Simulation summary

## tetragonal Ni$_2$C [I4/mcm, tetragonal]
r2SCAN meta-GGA results
density of states within about 0.4 eV of the Fermi level: 0.488 states/eV per atom